Task: estimate the HSE result for an O vacancy with added Cl near the interface of Si4O5N2 on Si(001) (0.3 Å into the amorphous Si4O5N2 from interface 1) (remark: one site in one model; the passivant doesn't stay bonded at the defect; its depth differs with its charge; this method missed its lab check).
Answer: 0/-1 trap level above the silicon valence band edge 0.90 eV

Q: What does r²SCAN give for an O atom (neighbours Ga at 1.85 Å (which has 4 O), Ga at 1.90 Å (4 O), Zn at 1.92 Å (4 O); 2.28 Å from the defect) at an O vacancy (charge 0; the missing O was bonded to 1 In, 1 Ga and 2 Zn; nearest metals In at 1.5 Å, Zn at 1.8 Å, Ga at 2.0 Å, Zn at 2.5 Å and Ga at 3.6 Å) in amorphous In-Ga-Zn-O (In:Ga:Zn = 1:3:2) (remark: not checked against measurements; a learned potential made the glass; with the core hole its sign may differ)?
A: The initial-state O 1s core-level binding energy shift relative to the O average in the defect-free film is 0.21 eV and the ΔE_B(O 1s, initial state) with respect to the same site in the defect-free cell is 0.65 eV.

Q: What does RPBE//rev-vdW-DF2 give for atomic H adsorbed on Si-terminated NiSi2(111) precovered with 2.6 Si per nm² (1.15 nm² cell) (remark: the same calculation in rev-vdW-DF2 missed its lab check on clean surfaces)?
A: The formation energy E_f with respect to gaseous H2 is -0.29 eV and the ΔΔE_ads vs. clean surface (positive = weaker binding) is -0.07 eV.

Task: estimate the HSE06//r2SCAN+rVV10 result for initially bare tetragonal SrTiO3(001), SrO-ended, after replacing 5.0 O per nm² by S (1.21 nm² supercell).
Answer: change in vacuum level on surface modification, aligned to the potential in the slab interior 2.85 eV

Task: estimate the r2SCAN+rVV10 result for lithium- and niobium-codoped wurtzite GaN, with 16.7% and 16.7% of cation sites occupied, respectively (cell relaxed to zero stress, single Ga32Li8Nb8N48 SQS, lowest-energy polarization inversion path found with no imposed uniformity, 48 f.u.).
Answer: transition-state volume per cation 24.24 Å³, transition-state c/a ratio 1.614 and calculated bandgap (at the transition state) 0.77 eV

Task: estimate the r²SCAN result for oxygen-deficient ferroelectric o-phase Hf0.5Zr0.5O2 (Pca2_1), uncompensated, O-site vacancy fraction 3.12% (epitaxially strained to the (111) plane of the polar phase at +2% biaxial strain, in its own lowest-energy orientation, single Hf16Zr16O62 SQS) (remark: not checked against measurements).
Answer: smallest pseudocubic lattice constant 5.092 Å, intermediate-length cell edge in the pseudocubic setting 5.098 Å and longest pseudocubic lattice parameter 5.311 Å

Task: estimate the r²SCAN result for a Ga atom (bonded to 5 O; 3.47 Å from the defect) at an O vacancy (charge +2; the missing O was bonded to 2 In and 1 Ga; nearest metals Ga at 2.6 Å, In at 2.6 Å, In at 2.8 Å, In at 3.2 Å and In at 3.4 Å) in a-InGaO (In:Ga = 2:1) (remark: not checked against measurements; a learned potential made the glass; includes a lasting rearrangement of the glass; without the cell's charged background, about 0.2 eV higher per unit of positive charge; with the core hole its sign may differ).
Answer: initial-state Ga 1s core-level binding energy shift relative to the Ga average in the defect-free film 0.03 eV and ΔE_B(Ga 1s, initial state) with respect to the same site in the defect-free cell 0.09 eV

Task: estimate the RPBE on rescaled rev-vdW-DF2 geometries result for hydrogen interstitial in the subsurface region of Ti(0001) (1.9 hydrogen atoms per nm², in the most stable of the sites lying 2.15 to 4.3 Å under the surface) (remark: magnetic, but relaxed without spin).
Answer: incorporation energy of H with μ_H = ½ E(H2) (gas-phase molecule, negative if exothermic) -0.33 eV